First-principles data

Zn4SSe2Te [P-4m2] | PBEsol | softest optical mode frequency at q = 0 (negative if unstable): 54.55 1/cm
rhombohedral SrCO3 (strontium carbonate) [R3m, no. 160], under uniaxial strain of -1% in the [1-100] direction | HSE12s | softest optical mode frequency at q = 0 (negative if unstable): 99.78 1/cm
tetragonal Hf1 Ni2 Si2 [I4/mmm, no. 139], at the lattice parameters of TiNi2Si2 | r²SCAN | softest optical mode frequency at q = 0 (negative if unstable): 149.7 1/cm
orthorhombic Co2 Ni1 Zr2 [Immm, no. 71] | r²SCAN | softest optical mode frequency at q = 0 (negative if unstable): 108.8 1/cm
Fe2Pd3Au [P4/mmm] | r²SCAN | softest optical mode frequency at q = 0 (negative if unstable): 61.46 1/cm
TiSe2 [Pbca] | PBEsol | softest optical mode frequency at q = 0 (negative if unstable): 57.86 1/cm
TaPt2 [Cmcm], +3% shear strain between [001] and [100] | r²SCAN | softest optical mode frequency at q = 0 (negative if unstable): 50.30 1/cm
AlSb [F-43m], +1.5% biaxial strain in the (110) plane | PBEsol | softest optical mode frequency at q = 0 (negative if unstable): 301.6 1/cm
HfTi2IrAu2Al3 [Amm2] | PBEsol | softest optical mode frequency at q = 0 (negative if unstable): 87.35 1/cm | electron-phonon interaction constant lambda: 0.374 | mean free path of electrons at 300 K: 3.517 nm
V4Cu2CN [P-3m1] | PET-OMAD-S (machine-learned potential) | softest optical mode frequency at q = 0 (negative if unstable): 73.68 1/cm
monoclinic wolframite-type copper tungstate, biaxially strained by +3% in the (010) plane, cell otherwise fixed | r²SCAN (remark: not the ground state) | softest optical mode frequency at q = 0 (negative if unstable): 74.55 1/cm
tetragonal In1 Sn1 [P4/mmm, no. 123], under uniaxial strain of +1% in the [100] direction | SevenNet-0 (machine-learned potential) | softest optical mode frequency at q = 0 (negative if unstable): 20.00 1/cm
trigonal Ge8 Pb1 Si3 [P3m1, no. 156] | PBEsol | softest optical mode frequency at q = 0 (negative if unstable): 29.01 1/cm
tetragonal Al1 As5 In4 [I-4, no. 82] | MACE-MPA-0 (machine-learned potential) | softest optical mode frequency at q = 0 (negative if unstable): 62.59 1/cm
trigonal C4 Nb2 Si1 Ti1 [P3m1, no. 156], uniaxial [11-20] strain of +2.4%, laterally clamped | r²SCAN | softest optical mode frequency at q = 0 (negative if unstable): 89.43 1/cm
Mg2NF [I41/amd] | PBEsol | softest optical mode frequency at q = 0 (negative if unstable): 114.8 1/cm | directionally averaged lattice thermal conductivity κ_L at 300 K: 15.57 W/(m K) | lattice thermal conductivity perpendicular to the c axis at 300 K: 17.42 W/(m K) | c-axis component of the lattice thermal conductivity tensor at 300 K: 11.86 W/(m K) | average lattice thermal conductivity of the isotopically pure crystal at 300 K: 15.88 W/(m K)